First-principles data

[vdW-DF-cx] PdPtSc2(110) surface (Fm-3m), 13.8 Å film (remark: doubtful: it includes the strain energy of another functional's geometry): surface energy γ = 1.49 J/m²
[DFT (LDA)] CoSnGe(110) surface (F-43m), 10.4 Å film (remark: doubtful: it includes the strain energy of another functional's geometry): surface energy γ = 1.26 J/m²
[r²SCAN+rVV10] NiPd4Mg5 (P4/mmm), Pt(Pd) (next to 8 Mg, 1 Ni and 5 Pd), 1 in 16 (remark: doubtful: it includes the strain energy of another functional's geometry): substitution energy = -0.41 eV
[DFT (PBEsol)] L12 TiAl3 (Pm-3m), Cd substituting for Ti, 1 in 8: substitution energy = 2.59 eV
[hybrid DFT (HSE06)] RuY3Ba (P6_3/mmc), V(Ru) (q = 0), 30-atom cell: near-Fermi-level density of states (DOS, window half-width ≈ 0.4 eV) = 0.846 states/eV per atom
[DFT (r2SCAN)] AuZr3Hf3Sb2(10-10) surface (P-62m), 20.0 Å film: work function φ = 4.01 eV
[optB88-vdW] NbCoNiAl (F-43m), neutral Ni vacancy, 32-atom cell: near-Fermi-level density of states (DOS, window half-width ≈ 0.4 eV) = 0.884 states/eV per atom, electron spin polarization in an energy window around E_F = -13.32 %, total spin magnetic moment of the cell = 5.628 μ_B, maximum spin magnetic moment on a single atom = 0.822 μ_B
[PBEsol+U] CrRbS2O8 (P-3), Te(S), 1 in 6: total spin magnetic moment of the cell = 8.999 μ_B, maximum spin magnetic moment on a single atom = 2.891 μ_B